Al₂AsSb (R3m), Hᵢ⁰ defect, 28-atom cell by PBEsol -> maximum change in position of a host atom 0.495 angstrom